First-principles data

## ordered Na0.25K0.75H (space group Pmmm)
PET-OMat-S (machine-learned potential) results
remark: without LO-TO splitting
highest-frequency Γ mode without LO–TO splitting: 814 cm-1

## SrGeTeS6 (space group P-31c)
DFT (PBE) results
E_f: -0.34 eV per atom

## ZnMgAs2O7 (space group C2), ordered C2 structure with 33% unlike-atom pairs
DFT (PBEsol) results
remark: doubtful: the cells may differ in a second way, such as a distortion that only some of them made, so their differences needn't come from the stated change
density: 4.497 g/cm³
average nearest-neighbor distance: 1.767 Å

## ordered ZnS0.8Se0.2 (space group R3m)
DFT (PBEsol) results
effective mass of electrons: 0.16 m_0

## Ni2CoSi6 (space group Immm), -1% uniaxial strain parallel to [100]
DFT (PBEsol) results
cell length a: 3.742 Å
cell parameter along the b axis: 5.379 Å
unit-cell edge length c: 11.32 Å
density: 5.026 g/cm³
average nearest-neighbor distance: 2.299 Å
shortest bond length from Si to its first coordination sphere: 2.295 Å

## GeZnSSe (space group P-6m2)
PBE0 results
calculated smallest direct gap: 1.739 eV

## wurtzite cadmium(II) selenide
rVV10 results
remark: doubtful: the gap is so narrow that the bands may be inverted
effective mass of electrons: 0.03 m_0
lab value: electron mass = 0.13 m_e (at Γ)

## AuTi3C (space group Pm-3m)
DFT (PBE) results
bulk modulus B0: 171 GPa

## GaAlCu2S4 (space group I-4)
r²SCAN+D4 results
εs: 8.7

## ZrSi2O6 (space group C222)
PET-OMAD-S (machine-learned potential) results
cell volume per atom: 17.1 Å3/atom

## ice VIII (dihydrogen monoxide)
PBE+D3(BJ) results
total energy with respect to the C2221 structure: 7.00 meV per atom

## NbTi3Si2Ge2 (space group Pmmm), under 16 GPa
DFT (PBEsol) results
cell volume per atom: 13.8 Å3/atom

## MoHfSe3Te (space group P3m1), biaxially strained by +2% in the (0001) plane
rev-vdW-DF2 results
cell length a: 3.550 Å
unit-cell edge length c: 13.28 Å
density: 7.320 g/cm³
average nearest-neighbor distance: 2.659 Å
shortest bond length from Hf to its first coordination sphere: 2.628 Å
distance from hafnium to the furthest atom in its first coordination sphere: 2.901 Å

## MgHgSeTe (space group P4/mmm)
PET-OMat-S (machine-learned potential) results
cell volume per atom: 25.7 Å3/atom

## CdPb3O4 (space group P4mm)
r²SCAN+rVV10 results
calculated electronic band gap: 1.63 eV

## MoOS (space group P4/nmm)
r²SCAN+D3(BJ)-ATM+SOC results
cell volume per atom: 13.9 Å3/atom